Computed values

PBEsol predicts that randomly placed Zn atoms on Cu sites in Cu [Fm-3m] (5.8 per 100 lattice sites) has a typical nearest-neighbour Zn–Zn separation of 3.25 Å, a typical nearest-neighbor distance from Zn to Cu of 2.52 Å and a typical nearest-neighbour Cu–Cu separation of 2.51 Å.